With PBEsol+D3(BJ), we obtain for SnCu<sub>2</sub>BeSeS<sub>3</sub> (P1) (remark: doubtful: it includes the strain energy of another functional's geometry) a mixing enthalpy with respect to I-4 BeCu<sub>2</sub>SnSe<sub>4</sub> and I-4 BeCu<sub>2</sub>SnS<sub>4</sub> of 2.771 meV atom⁻¹.